Calculated properties

intermetallic CoTi, (110)-oriented film, thickness: approx. 8 Å | GGA-PBE | workfunction 4.09 eV